compound & symmetry & system & method & IP [eV] \\
\hline
HgZnS2 & Pna21 & (100) surface, 10.2 Å film & HSE06 hybrid DFT & 6.4 \\